Relaxed structures from a DFT study of S on Te's site at the Zn core of the 30° Shockley partial in ZnTe (F-43m)

They can include metastable forms and reference structures, such as a clean host or a free molecule. Learned potentials proposed many of the starting structures, and made any amorphous part.

The defect in the dipole's cell (STe287Zn288, charge -2), relaxed in r2SCAN:
576
Lattice="23.1802 -21.2111 1.0321 21.8721 21.2111 -1.1864 0 0 17.2967" pbc="T T T"
Te 11.876 10.119 -0.571
Zn 14.384 10.998 -0.454
Zn 29.398 11.066 -0.528
Te 29.393 13.692 -0.49
Te 16.933 6.586 -0.394
Te 24.464 6.613 -0.356
Zn 19.431 7.47 -0.356
Zn 26.948 7.511 -0.41
Te 19.415 10.124 -0.382
Te 26.915 10.152 -0.432
Zn 21.913 11.015 -0.377
Te 14.413 13.663 -0.441
Zn 16.924 14.54 -0.362
Zn 24.422 14.564 -0.382
Zn 24.546 3.967 -0.273
Zn 32.013 4.049 -0.284
Te 21.923 13.664 -0.349
Te 24.46 17.208 -0.305
Zn 19.495 18.091 -0.256
Zn 22.236 0.434 -0.089
Zn 14.738 0.344 -0.005
Zn 19.901 -3.099 0.1
Zn 27.431 -3.097 0.133
Te 17.427 -3.987 0.168
Te 32.589 -3.893 0.255
Te 15.006 -7.524 0.358
Zn 32.568 -6.567 0.36
Zn 12.476 -3.08 0.355
Zn 10.019 -6.63 0.593
Te 10.002 -4.022 0.644
Zn 35.111 -2.972 0.69
Te 40.163 -4.018 0.754
Zn 5.09 -3.089 0.815
Te 42.822 -0.462 0.911
Te 5.179 -0.44 0.934
Te 35.167 -0.329 1.041
Zn 40.354 0.441 0.974
Zn 2.731 0.458 1.036
Te 40.524 3.089 1.206
Zn 5.51 3.976 1.281
Zn 35.383 4.004 1.428
Te 35.627 6.643 1.434
Zn 8.105 7.476 1.48
Te 10.689 2.976 1.564
S 33.137 3.314 1.62
Zn 30.67 7.587 1.612
Te 30.651 10.207 1.62
Zn 13.173 3.902 1.716
Te 13.153 6.576 1.669
Te 28.208 6.63 1.737
Te 15.651 10.121 1.719
Zn 25.664 11.036 1.737
Zn 28.158 14.581 1.689
Zn 28.282 3.979 1.838
Te 20.708 6.604 1.815
Zn 15.655 7.458 1.754
Zn 23.2 7.491 1.805
Te 23.171 10.138 1.782
Zn 18.154 11.003 1.776
Te 18.174 13.658 1.801
Te 25.663 13.677 1.769
Zn 20.677 14.549 1.819
Te 30.905 -0.404 1.942
Te 18.294 3.072 1.873
Te 25.808 3.083 1.895
Zn 20.782 3.954 1.895
Te 20.726 17.199 1.897
Zn 23.232 18.105 1.871
Zn 11.171 0.303 1.981
Te 23.499 -0.455 2.087
Zn 18.504 0.428 2.089
Zn 25.971 0.439 2.059
Te 16.055 -0.471 2.164
Te 26.147 -18.102 2.291
Zn 21.152 -17.219 2.326
Te 21.171 -3.985 2.27
Te 28.734 -3.958 2.316
Zn 16.17 -3.107 2.335
Zn 23.656 -3.1 2.252
Zn 31.23 -3.01 2.33
Te 21.24 -14.571 2.4
Te 28.752 -14.573 2.405
Zn 23.746 -13.684 2.378
Te 23.771 -11.032 2.397
Zn 18.76 -10.16 2.439
Zn 26.277 -10.151 2.413
Te 18.744 -7.517 2.412
Te 26.269 -7.498 2.373
Zn 21.232 -6.63 2.361
Zn 28.775 -6.612 2.421
Zn 16.252 -13.696 2.498
Te 16.27 -11.053 2.522
Te 31.302 -11.06 2.5
Te 33.824 -7.492 2.545
Zn 13.757 -6.648 2.535
Te 13.718 -4.03 2.484
Zn 33.13 1.022 2.474
Zn 33.809 -10.169 2.603
Zn 11.281 -10.148 2.688
Te 11.268 -7.526 2.727
Zn 36.34 -6.632 2.739
Te 36.394 -3.974 2.812
Zn 8.808 -3.099 2.85
Zn 38.924 -3.112 2.923
Te 6.305 -3.999 2.951
Te 8.86 -0.473 3.085
Te 39.106 -0.464 3.113
Zn 44.065 0.45 3.089
Zn 6.438 0.482 3.09
Te 1.476 -0.449 3.183
Zn 36.61 0.386 3.184
Te 6.773 3.112 3.447
Zn 39.234 3.979 3.358
Te 36.747 3.069 3.475
Zn 9.365 3.924 3.638
Zn 32.082 4.074 3.633
Zn 34.413 7.576 3.604
Te 9.352 6.595 3.667
Te 31.931 6.707 3.732
Zn 11.873 7.449 3.811
Te 11.881 10.13 3.755
Zn 29.4 11.067 3.8
Te 29.393 13.694 3.839
Te 14.512 3.052 3.934
Te 29.607 3.091 3.935
Te 16.937 6.596 3.934
Zn 26.952 7.513 3.898
Te 19.415 10.128 3.942
Te 26.916 10.154 3.89
Zn 14.387 11.007 3.87
Zn 21.914 11.017 3.947
Te 14.412 13.669 3.879
Zn 24.423 14.565 3.942
Zn 17.002 3.94 4.016
Zn 24.546 3.968 4.046
Te 24.466 6.615 3.966
Zn 19.435 7.476 3.971
Te 21.923 13.666 3.974
Zn 16.923 14.541 3.965
Te 24.459 17.209 4.016
Zn 29.717 0.416 4.149
Te 22.065 3.08 4.071
Zn 19.493 18.094 4.072
Te 27.231 -0.443 4.236
Zn 22.245 0.437 4.236
Te 12.356 -0.496 4.31
Te 19.78 -0.455 4.263
Zn 14.791 0.424 4.314
Te 24.938 -3.976 4.428
Zn 19.91 -3.097 4.426
Zn 27.433 -3.081 4.447
Te 22.39 -18.11 4.475
Zn 24.909 -17.216 4.46
Te 24.993 -14.562 4.535
Te 22.499 -7.506 4.526
Zn 24.997 -6.623 4.523
Te 17.439 -3.991 4.496
Te 32.601 -3.867 4.549
Te 17.496 -14.584 4.638
Zn 19.991 -13.691 4.568
Zn 27.513 -13.688 4.569
Te 20.016 -11.042 4.593
Te 27.54 -11.026 4.581
Zn 22.513 -10.154 4.558
Te 30.067 -7.483 4.596
Zn 17.493 -6.627 4.578
Zn 12.458 -3.106 4.636
Zn 15.035 -10.153 4.696
Zn 30.059 -10.156 4.654
Te 15.015 -7.526 4.686
Zn 32.569 -6.542 4.671
Te 12.539 -11.011 4.832
Zn 33.244 0.809 4.826
Zn 10.023 -6.645 4.913
Te 10.004 -4.031 4.983
Zn 35.16 -3.086 4.992
Te 40.161 -4.017 5.082
Zn 5.09 -3.092 5.133
Te 42.818 -0.46 5.242
Te 5.184 -0.442 5.242
Zn 40.345 0.441 5.296
Te 35.482 -0.487 5.408
Zn 10.045 0.304 5.407
Zn 2.736 0.459 5.352
Te 40.505 3.093 5.501
Zn 5.524 3.972 5.621
Zn 35.64 4.074 5.679
Te 35.678 6.702 5.74
Te 10.585 2.969 5.807
Zn 8.113 7.458 5.838
Te 33.183 3.266 5.896
Zn 30.682 7.555 5.913
Te 30.66 10.188 5.94
Zn 13.137 3.821 6.049
Te 13.127 6.525 5.994
Te 28.213 6.631 6.049
Te 15.641 10.105 6.042
Zn 28.149 14.575 6.018
Zn 28.321 3.986 6.069
Te 20.711 6.606 6.139
Zn 15.63 7.435 6.079
Zn 23.203 7.491 6.125
Te 23.17 10.138 6.106
Zn 18.146 10.993 6.101
Zn 25.663 11.031 6.06
Te 18.172 13.651 6.126
Te 25.657 13.671 6.093
Zn 20.676 14.546 6.143
Te 18.302 3.073 6.202
Te 25.834 3.092 6.202
Zn 20.786 3.956 6.219
Te 20.73 17.197 6.222
Zn 23.237 18.105 6.196
Te 31.144 -0.34 6.294
Te 23.509 -0.447 6.415
Zn 18.509 0.428 6.406
Zn 25.98 0.447 6.374
Te 16.059 -0.464 6.479
Te 26.155 -18.102 6.614
Zn 21.138 -17.22 6.639
Te 21.181 -3.975 6.598
Te 28.758 -3.939 6.625
Zn 16.159 -3.104 6.645
Zn 23.667 -3.092 6.575
Zn 31.246 -2.964 6.616
Te 21.239 -14.571 6.719
Te 28.756 -14.577 6.736
Zn 23.744 -13.681 6.698
Te 23.774 -11.028 6.719
Zn 26.281 -10.143 6.733
Te 18.755 -7.502 6.739
Te 26.28 -7.487 6.693
Zn 21.243 -6.619 6.685
Zn 28.788 -6.597 6.734
Zn 16.292 -13.655 6.814
Te 31.303 -11.071 6.834
Te 16.292 -11.023 6.847
Zn 18.781 -10.141 6.763
Zn 13.754 -6.631 6.848
Te 13.704 -4.013 6.8
Zn 33.804 -10.167 6.926
Te 33.82 -7.491 6.862
Zn 11.282 -10.143 7.011
Te 11.268 -7.521 7.056
Zn 36.345 -6.669 7.079
Te 36.404 -4.016 7.163
Zn 8.767 -3.062 7.155
Te 6.287 -4.01 7.277
Zn 38.926 -3.127 7.257
Zn 6.475 0.393 7.412
Zn 44.073 0.45 7.414
Te 8.87 -0.507 7.544
Te 39.145 -0.473 7.477
Te 1.486 -0.449 7.506
Zn 36.702 0.483 7.526
Zn 39.331 4 7.702
Te 6.756 3.059 7.784
Te 36.844 3.119 7.818
Zn 34.432 7.57 7.916
Zn 9.349 3.793 7.983
Zn 31.939 4.121 8.044
Te 9.359 6.514 8.008
Te 31.93 6.737 8.084
Zn 11.86 7.435 8.128
Te 11.875 10.118 8.073
Zn 29.406 11.056 8.118
Zn 26.956 7.508 8.216
Te 26.919 10.149 8.212
Zn 14.385 10.988 8.198
Te 14.416 13.65 8.215
Te 29.396 13.685 8.159
Te 14.496 3.014 8.261
Te 29.524 3.121 8.278
Zn 16.976 3.928 8.332
Te 16.932 6.588 8.255
Te 24.47 6.616 8.288
Zn 19.431 7.471 8.292
Te 19.414 10.125 8.267
Zn 21.913 11.015 8.271
Te 21.923 13.664 8.3
Zn 16.926 14.532 8.292
Zn 24.422 14.564 8.267
Te 24.459 17.208 8.344
Zn 29.749 0.479 8.371
Te 22.075 3.082 8.392
Zn 24.558 3.97 8.351
Zn 19.501 18.088 8.399
Te 12.338 -0.55 8.505
Te 27.279 -0.439 8.539
Te 19.774 -0.45 8.588
Zn 14.735 0.345 8.642
Zn 22.242 0.438 8.558
Zn 19.905 -3.094 8.748
Te 22.384 -18.108 8.791
Zn 24.904 -17.217 8.777
Te 22.51 -7.498 8.85
Zn 25.008 -6.618 8.845
Te 17.431 -3.981 8.816
Te 24.954 -3.967 8.751
Zn 27.454 -3.085 8.758
Te 24.989 -14.562 8.857
Zn 20.012 -13.678 8.894
Zn 27.506 -13.684 8.889
Te 20.028 -11.031 8.918
Te 27.537 -11.023 8.902
Zn 22.525 -10.147 8.882
Te 30.062 -7.479 8.917
Zn 17.491 -6.618 8.902
Te 32.58 -3.884 8.869
Te 17.519 -14.567 8.962
Zn 15.036 -10.144 9.017
Zn 30.053 -10.148 8.971
Te 15.01 -7.515 9.005
Zn 32.57 -6.565 8.996
Zn 12.475 -3.08 9.002
Te 12.542 -11.014 9.154
Zn 10.019 -6.63 9.242
Te 10.002 -4.023 9.293
Zn 35.115 -3.134 9.309
Te 40.168 -4.025 9.413
Zn 5.09 -3.09 9.465
Te 42.841 -0.466 9.577
Te 5.177 -0.441 9.584
Zn 40.381 0.446 9.645
Te 35.385 -0.457 9.658
Zn 2.729 0.458 9.686
Te 40.546 3.094 9.853
Zn 5.505 3.976 9.928
Zn 35.687 4.078 10.003
Zn 33.174 0.732 10.143
Te 35.674 6.699 10.068
Zn 8.103 7.474 10.128
Te 10.688 2.976 10.212
Te 33.176 3.289 10.254
Te 13.152 6.576 10.316
Zn 30.672 7.574 10.261
Te 30.656 10.198 10.276
Zn 28.162 14.575 10.338
Zn 13.172 3.902 10.364
Zn 28.266 3.999 10.431
Te 28.207 6.639 10.383
Zn 15.655 7.456 10.405
Zn 23.203 7.49 10.448
Te 15.65 10.119 10.373
Te 23.173 10.137 10.429
Zn 18.154 11 10.426
Zn 25.668 11.032 10.383
Te 25.665 13.674 10.416
Te 18.299 3.074 10.52
Te 25.806 3.086 10.534
Zn 20.788 3.956 10.539
Te 20.71 6.606 10.462
Te 18.175 13.655 10.455
Zn 20.679 14.546 10.47
Zn 23.234 18.104 10.523
Zn 11.17 0.302 10.63
Te 20.729 17.196 10.552
Te 23.521 -0.449 10.727
Te 30.959 -0.439 10.663
Zn 18.5 0.431 10.733
Zn 25.997 0.444 10.678
Te 16.052 -0.47 10.81
Te 26.14 -18.101 10.938
Te 21.181 -3.975 10.917
Zn 23.668 -3.094 10.895
Zn 21.173 -17.216 10.976
Te 21.247 -14.567 11.048
Zn 23.752 -13.68 11.026
Te 23.776 -11.028 11.045
Te 26.275 -7.493 11.02
Zn 21.243 -6.62 11.007
Te 28.745 -3.959 10.959
Zn 16.169 -3.106 10.982
Zn 31.263 -3.095 10.994
Te 28.749 -14.573 11.052
Zn 16.299 -13.658 11.136
Te 31.3 -11.062 11.146
Zn 18.78 -10.142 11.085
Zn 26.282 -10.149 11.061
Te 18.754 -7.503 11.06
Zn 28.783 -6.621 11.065
Te 13.718 -4.029 11.133
Te 16.289 -11.025 11.168
Zn 33.807 -10.177 11.248
Te 33.821 -7.498 11.188
Zn 13.757 -6.648 11.183
Zn 11.285 -10.151 11.335
Te 11.269 -7.529 11.377
Zn 36.342 -6.663 11.4
Te 36.391 -3.998 11.482
Zn 8.808 -3.1 11.499
Te 6.307 -4.003 11.6
Zn 38.924 -3.128 11.577
Te 8.86 -0.474 11.733
Zn 6.438 0.482 11.737
Te 1.48 -0.45 11.839
Te 39.093 -0.467 11.783
Zn 36.649 0.491 11.847
Zn 44.072 0.451 11.753
Zn 39.335 4 12.033
Te 6.772 3.112 12.094
Te 36.834 3.119 12.157
Zn 9.364 3.924 12.285
Te 9.351 6.595 12.315
Zn 34.432 7.562 12.258
Te 31.931 6.713 12.415
Te 11.88 10.129 12.403
Zn 31.914 4.098 12.476
Zn 11.873 7.448 12.459
Te 26.917 10.152 12.54
Zn 14.386 11.005 12.525
Zn 29.404 11.058 12.456
Te 14.41 13.67 12.544
Te 29.395 13.687 12.489
Te 14.512 3.052 12.582
Te 29.501 3.115 12.62
Te 16.938 6.594 12.583
Te 24.466 6.615 12.614
Zn 19.436 7.474 12.619
Zn 26.949 7.513 12.552
Te 19.417 10.126 12.591
Zn 21.916 11.015 12.594
Te 21.926 13.663 12.623
Zn 16.923 14.54 12.617
Zn 24.425 14.563 12.59
Te 22.07 3.081 12.718
Zn 17.004 3.938 12.664
Zn 24.552 3.971 12.697
Te 24.462 17.207 12.665
Zn 19.493 18.093 12.724
Zn 29.685 0.487 12.812
Te 19.777 -0.455 12.903
Te 27.238 -0.452 12.873
Zn 22.241 0.438 12.868
Te 12.356 -0.497 12.958
Zn 14.79 0.424 12.962
Te 22.39 -18.109 13.135
Zn 24.91 -17.216 13.113
Te 17.438 -3.991 13.143
Te 24.943 -3.974 13.077
Zn 19.91 -3.097 13.071
Zn 27.442 -3.099 13.095
Te 24.992 -14.563 13.186
Zn 20.008 -13.68 13.219
Zn 27.513 -13.691 13.218
Te 20.023 -11.033 13.243
Te 27.538 -11.03 13.23
Zn 22.52 -10.15 13.207
Te 22.503 -7.501 13.174
Te 30.06 -7.494 13.248
Zn 17.493 -6.628 13.226
Zn 25.001 -6.624 13.172
Te 32.584 -3.908 13.225
Te 17.512 -14.567 13.289
Zn 15.035 -10.155 13.344
Zn 30.057 -10.168 13.303
Te 15.013 -7.527 13.334
Zn 32.57 -6.592 13.33
Zn 12.457 -3.107 13.285
Te 12.539 -11.023 13.481
Zn 10.023 -6.648 13.562
Te 10.004 -4.034 13.632
Zn 35.121 -3.12 13.645
Te 40.158 -4.016 13.739
Zn 5.093 -3.092 13.78
Te 42.804 -0.459 13.897
Te 5.19 -0.443 13.891
Te 35.368 -0.452 13.995
Zn 40.332 0.448 13.973
Zn 2.743 0.46 14.003
Zn 10.046 0.304 14.055
Te 40.512 3.095 14.199
Zn 5.527 3.972 14.27
Zn 35.674 4.06 14.364
Te 35.666 6.687 14.405
Te 10.585 2.97 14.454
Zn 8.114 7.457 14.487
Zn 33.167 0.726 14.567
Te 13.127 6.525 14.642
Zn 30.678 7.546 14.608
Te 30.659 10.179 14.603
Te 33.165 3.284 14.667
Zn 13.137 3.821 14.697
Te 28.203 6.639 14.713
Zn 15.63 7.433 14.729
Te 15.642 10.104 14.693
Zn 18.147 10.993 14.749
Zn 25.662 11.029 14.711
Te 25.658 13.669 14.742
Zn 28.149 14.577 14.664
Te 18.302 3.071 14.849
Zn 28.293 4.003 14.813
Te 20.711 6.603 14.788
Zn 23.202 7.489 14.777
Te 23.169 10.135 14.755
Te 18.174 13.65 14.774
Zn 20.678 14.545 14.791
Zn 23.239 18.104 14.843
Te 25.819 3.09 14.87
Zn 20.787 3.953 14.868
Te 20.732 17.196 14.869
Te 23.486 -0.454 15.049
Te 30.938 -0.449 15.005
Zn 25.948 0.446 15.009
Te 16.059 -0.465 15.126
Zn 18.51 0.426 15.051
Te 21.175 -3.98 15.244
Zn 23.66 -3.098 15.224
Te 26.158 -18.102 15.265
Zn 21.148 -17.219 15.308
Te 26.269 -7.498 15.345
Zn 21.238 -6.625 15.333
Te 28.731 -3.964 15.289
Zn 16.157 -3.107 15.293
Zn 31.249 -3.107 15.344
Te 21.237 -14.571 15.375
Te 28.757 -14.577 15.385
Zn 23.744 -13.684 15.351
Te 23.77 -11.032 15.37
Zn 26.277 -10.153 15.385
Zn 18.775 -10.148 15.412
Te 18.75 -7.508 15.387
Zn 28.777 -6.625 15.393
Te 13.702 -4.016 15.449
Zn 16.288 -13.664 15.468
Te 31.303 -11.072 15.484
Te 16.285 -11.032 15.496
Te 33.821 -7.497 15.523
Zn 13.753 -6.635 15.498
Zn 33.806 -10.174 15.579
Zn 11.281 -10.15 15.662
Te 11.268 -7.528 15.705
Zn 36.335 -6.635 15.732
Te 36.371 -3.971 15.83
Zn 8.768 -3.062 15.803
Te 6.288 -4.009 15.924
Zn 38.906 -3.116 15.904
Te 39.06 -0.458 16.112
Zn 6.479 0.393 16.061
Zn 44.075 0.449 16.061
Te 1.488 -0.45 16.152
Te 8.873 -0.507 16.192
Zn 36.598 0.477 16.278
Te 6.759 3.059 16.432
Zn 39.268 3.994 16.382
Te 36.763 3.121 16.543
Zn 9.351 3.794 16.632
Zn 34.412 7.561 16.596
Te 9.361 6.515 16.658
Te 31.93 6.679 16.758
Zn 11.861 7.436 16.778
Te 14.496 3.013 16.909
Te 22.066 3.078 17.045
Te 29.551 3.113 16.972
Zn 16.976 3.926 16.98
Zn 29.624 0.476 17.139
Te 12.341 -0.55 17.154
Te 19.769 -0.455 17.235
Te 27.183 -0.457 17.181
Zn 24.91 -17.217 17.429
Te 24.933 -3.981 17.402
Te 22.392 -18.111 17.451
Te 24.99 -14.563 17.508
Zn 19.997 -13.687 17.547
Zn 27.507 -13.686 17.539
Zn 22.514 -10.156 17.533
Te 22.498 -7.508 17.499
Zn 24.995 -6.629 17.498
Te 17.499 -14.575 17.619
Te 20.017 -11.04 17.568
Te 27.536 -11.026 17.553
Zn 30.052 -10.15 17.623
Te 30.059 -7.483 17.573
Zn 17.486 -6.625 17.552
Zn 15.03 -10.154 17.67
Te 12.535 -11.024 17.805
